Calculated properties

## Tl6Te3S (C2/m)
r2SCAN+rVV10 results
formation enthalpy: -0.30 eV/atom